| Crystal | Space group | System | Functional | Volume that one added N atom takes up [Å³] | Change of the cell's net moment with one N atom added [μB] |
|---|---|---|---|---|---|
| Zr3RuO | Cmcm | N_i | DFT-r2SCAN | 5.6 | 0.00 |
| Hf3Al3C5 | P6_3/mmc | N_i | DFT-r2SCAN | 10.0 | 0.00 |
| CuGe64 | R-3m | interstitial N | DFT-r2SCAN | 3.7 | 0.00 |
| Ti3MoC3 | Cmcm | interstitial N | DFT-r2SCAN | 1.4 | 0.00 |